Computed values

Calculations on an S atom (in C2H5S; bonded to C, and to Si of the surface; accepting an H bond from O) of the adsorbed product of the step OH* + EtSH → SEt* + H2O on α-cristobalite SiO2(101) surface with 4.9 single silanol groups per nm² (coverage 0.61 per nm²) with r²SCAN on r²SCAN+rVV10 geometries (remark: the product may have lower forms) yield a ground-state Bader charge of S of -0.79 e, a Q_Bader of S (final state, incl. core-hole charge) of -0.43 e and a screening electrons gained by the adsorbate with the core hole (Bader count, which overstates charge transfer) of 0.23.

Calculations on a surface Zr atom (bonded to 8 O; 1.6 Å below the adsorbate-free surface's top heavy atom) beside reacted acetylacetone (enol) (split into C5H7O2 (on Zr) and H (on O)) on OH-terminated m-ZrO2(-111) (4.5 bridging OH nm⁻²) (coverage 0.75 per nm²) with r²SCAN+rVV10 (remark: other products may be lower) yield a shortest Zr-O bond distance of 2.09 Å and a longest Zr–O bond of 2.58 Å.

With DFT-r2SCAN, we obtain for a Zn atom (bonded to 3 O; to 4 O without the defect; 1.98 Å from the defect) at an O vacancy (charge 0; the missing O was bonded to 2 In and 2 Zn; nearest metals In at 1.8 Å, Zn at 2.0 Å, Zn at 2.1 Å, In at 2.4 Å and Zn at 3.2 Å) in amorphous 3:1:1 indium-gallium-zinc oxide (remark: not checked against measurements; a learned potential made the glass; with the core hole its sign may differ) a Zn 1s XPS binding energy shift (initial-state approximation) referenced to the mean of all Zn sites in the defect-free film of 0.66 eV and an initial-state contribution to the Zn 1s binding energy shift, referenced to the same atom with no defect present of 0.81 eV.

Calculations on adsorbed CH3CH(CH3)CH3 on Al-terminated Al3Ti(110) with rev-vdW-DF2 (remark: this method missed its lab check on binding energies) yield a harmonic Gibbs free energy of adsorption at 10 Pa and 200 °C of 0.75 eV, a harmonic Gibbs free energy of adsorption at 10 Pa and 300 °C of 0.96 eV and a harmonic Gibbs free energy of adsorption at 10 Pa and 400 °C of 1.18 eV.

With DFT-HSE06, we obtain for one extra H2O molecule (intact or dissociated into two OH groups) in amorphous In-Ga-Zn-O (In:Ga:Zn = 3:2:1) (at a site beside a void where it rests at charge 0 as two hydroxyls, with O bonded to Ga at 1.92 Å, In at 2.19 Å, In at 2.40 Å, and O bonded to In at 2.07 Å, In at 2.13 Å) (remark: a learned potential made the glass; not checked against measurements, and a related check on crystals missed; one site in one model) an energy of the hydroxyl pair with respect to the undissociated molecule of -0.55 eV.

With LAK on r²SCAN geometries, we obtain for a Ga atom (bonded to 4 O at 1.80 to 1.89 Å) in a-InGaZnO4 model prepared by cooling at 3 K/ps (defect-free, quenched sample 4) (remark: such values missed their lab check; a learned potential made the glass) a C_Q (e²qQ/h) of ⁷¹Ga of -19.0 MHz.

Calculations on H diffusion into the Cu(111) surface (the most weakly bound atom of an adsorbed layer of 9.9 H atoms/nm² (5 per cell), with the others left on the surface, from its most stable site on the surface to that up to 2.15 Å deep) with RPBE on rescaled rev-vdW-DF2 geometries (remark: not checked against measurements; the saddle leads to a state with another adatom moved) yield an overall activation barrier E_a (not ZPE-corrected) of 0.73 eV.

Calculations on bond scission in CH2* yielding CH* + H* on Si-terminated TiSi(210) (axes chosen so that b < c < a) with harmonic transition-state theory on RPBE//rev-vdW-DF2 yield a log10 of the rate constant of the forward reaction in s⁻¹ at 200 °C of 3.9, a log10 of the rate constant of the forward reaction in s⁻¹ at 300 °C of 5.5, a log10 of the rate constant of the forward reaction in s⁻¹ at 400 °C of 6.7 and a log10 of the backward rate constant in site⁻¹ s⁻¹ at 300 °C and unit coverages of 7.9.